Task: estimate the OFR2 result for tetragonal Au₂HgGeTe₄ (space group I4̄2m) (+1% uniaxial strain along [100]).
Answer: density of states within about 0.2 eV of the Fermi level 0.136 states/eV per atom

Task: estimate the r2SCAN result for tetragonal V₄Al₃ (space group I4/mmm).
Answer: density of states within about 0.2 eV of the Fermi level 0.539 states/eV per atom

Task: estimate the LDA result for hexagonal ZrCuSn (space group P6₃mc) (+1.5% biaxial strain in the (0001) plane) (remark: doubtful).
Answer: density of states within about 0.2 eV of the Fermi level 0.367 states/eV per atom

Task: estimate the r2SCAN result for trigonal TiReSeTe₃ (space group P3m1) (on the lattice of TiZrSeTe3).
Answer: density of states within about 0.2 eV of the Fermi level 0.564 states/eV per atom

Q: What does rev-vdW-DF2 give for orthorhombic Hf₆TeSe₃ (space group Amm2)?
A: The density of states within about 0.2 eV of the Fermi level is 0.322 states/eV per atom.

Q: What does r2SCAN give for cubic ZrAu₂Zn (space group Fm3̄m)?
A: The density of states within about 0.2 eV of the Fermi level is 0.387 states/eV per atom, the mean Fermi velocity is 7.138 10⁵ m/s, the Drude plasma energy (mean over directions) is 5.507 eV and the resistivity times mean free path, ρλ (mean over directions) is 12.42 10⁻¹⁶ Ω m².

Task: estimate the r2SCAN result for tetragonal InCu₂SiS₄ (space group I4̄2m) (on the lattice of AuCu2SiS4).
Answer: density of states within about 0.2 eV of the Fermi level 0.237 states/eV per atom

Q: What does SCAN+rVV10 give for tetragonal ScTe (space group P4/nmm)?
A: The density of states within about 0.2 eV of the Fermi level is 0.605 states/eV per atom, the mean Fermi velocity is 3.952 10⁵ m/s and the energy relative to the NiAs type structure is 51.18 meV/atom.

Task: estimate the PBEsol+SOC result for MnNiPdSe6 (space group P312) (remark: not the ground state).
Answer: density of states within about 0.2 eV of the Fermi level 0.422 states/eV per atom, largest spin moment on one atom 2.881 μB and largest orbital moment on one atom, in size 0.034 μB

Task: estimate the r2SCAN+rVV10 result for cubic ScCo₄Zn (space group F4̄3m) (+1.5% uniaxial strain along [111]).
Answer: density of states within about 0.2 eV of the Fermi level 0.954 states/eV per atom, spin polarisation near the Fermi level -54.05 %, largest spin moment on one atom 1.747 μB, energy relative to the unstrained cell 1.176 meV/atom and uniaxial stress, positive in tension 2.138 GPa

Task: estimate the SCAN+rVV10 result for CsRbK2CuAs2 (space group R3m).
Answer: density of states within about 0.2 eV of the Fermi level 0.425 states/eV per atom, spin polarisation near the Fermi level -97.41 % and largest spin moment on one atom 0.195 μB

Q: What does r2SCAN give for TiVP (space group P-62m)?
A: The density of states within about 0.2 eV of the Fermi level is 1.259 states/eV per atom.